| crystal | space group | functional | remark | top optical phonon [cm-1] |
|---|---|---|---|---|
| CuPS | Pmn21 | r2SCAN | without LO-TO splitting | 506 |
| Ag2Cu3Al2 | C2/m, no. 12 | PBEsol | without LO-TO splitting | 279 |